DFT results

- Sc2InGaO6 (P-6m2): SevenNet-0 (machine-learned potential) stiffness matrix element C44 72.26 GPa